Within BEEF-vdW, RuTi4B2As (space group I4/mcm) (compare: mixture) is found to have an energy of formation ΔEf at the BEEF-vdW level of -0.835 eV per atom, a BEEF-vdW ensemble standard deviation of the formation energy of 0.087 eV per atom, an ensemble error estimate for the energy with respect to the mixture of competing phases of 29 meV/atom and a proportion of ensemble members predicting it to be more stable than the competing-phase mixture of 4 %.

Ti4ZrN5 (space group R-3m) (compare: mixture) was studied in BEEF-vdW, where its energy of formation ΔEf at the BEEF-vdW level equals -1.612 eV per atom, its BEEF-vdW ensemble standard deviation of the formation energy equals 0.229 eV per atom, its ensemble error estimate for the energy with respect to the mixture of competing phases equals 6 meV/atom and its proportion of ensemble members predicting it to be more stable than the competing-phase mixture equals 0.0 %.

Within BEEF-vdW, Al2Bi3Te3I2Br7 (space group Cm) (compare: mixture) (remark: relaxed again to a volume 9% larger than its try's) is found to have an energy of formation ΔEf at the BEEF-vdW level of -0.748 eV per atom, a BEEF-vdW ensemble standard deviation of the formation energy of 0.061 eV per atom, an ensemble error estimate for the energy with respect to the mixture of competing phases of 8 meV/atom and a proportion of ensemble members predicting it to be more stable than the competing-phase mixture of 25 %.

Within BEEF-vdW, TcTa2N2 (space group I4/mmm) (compare: mixture) is found to have an energy of formation ΔEf at the BEEF-vdW level of -0.865 eV per atom, a BEEF-vdW ensemble standard deviation of the formation energy of 0.157 eV per atom, an ensemble error estimate for the energy with respect to the mixture of competing phases of 23 meV/atom and a proportion of ensemble members predicting it to be more stable than the competing-phase mixture of 47 %.

Within BEEF-vdW, MnSiB (space group Pnma) (compare: mixture) is found to have an energy of formation ΔEf at the BEEF-vdW level of -0.291 eV per atom, a BEEF-vdW ensemble standard deviation of the formation energy of 0.174 eV per atom, an ensemble error estimate for the energy with respect to the mixture of competing phases of 108 meV/atom and a proportion of ensemble members predicting it to be more stable than the competing-phase mixture of 35 %.

Within BEEF-vdW, Mg3BN3 (space group P6_3/m) (compare: mixture) is found to have an energy of formation ΔEf at the BEEF-vdW level of -0.805 eV per atom, a BEEF-vdW ensemble standard deviation of the formation energy of 0.246 eV per atom, an ensemble error estimate for the energy with respect to the mixture of competing phases of 26 meV/atom and a proportion of ensemble members predicting it to be more stable than the competing-phase mixture of 2 %.

NaAl(CO3)2 (space group R-3) (compare: mixture) was studied in BEEF-vdW, where its energy of formation ΔEf at the BEEF-vdW level equals -1.928 eV per atom, its BEEF-vdW ensemble standard deviation of the formation energy equals 0.178 eV per atom, its ensemble error estimate for the energy with respect to the mixture of competing phases equals 40 meV/atom and its proportion of ensemble members predicting it to be more stable than the competing-phase mixture equals 63 %.

Within BEEF-vdW, PdNa2C2 (space group P-3m1) (compare: mixture) is found to have an energy of formation ΔEf at the BEEF-vdW level of -0.025 eV per atom, a BEEF-vdW ensemble standard deviation of the formation energy of 0.132 eV per atom, an ensemble error estimate for the energy with respect to the mixture of competing phases of 95 meV/atom and a proportion of ensemble members predicting it to be more stable than the competing-phase mixture of 35 %.